Compound	Case	Method	Remark	Reaction energy of the ligand's uptake [eV]
amorphous Al₂O₃ at zero adsorbate coverage	reaction Al* + CH3OH(g) → Al(OCH3)* + H* (on O) at a top Al atom (originally bonded to 3 O), 1.11 nm² cell	rev-vdW-DF2//r²SCAN+rVV10	not checked against measurements; one patch of a glass that a learned potential made	-1.81
amorphous AlF₃ model	reaction Al* + F* + Hhfac(g) → Al(hfac)* + HF(g) at a top Al atom (originally bonded to 5 F), 1.39 nm² cell	r²SCAN+rVV10	not checked against measurements; one site of one small amorphous model	-0.40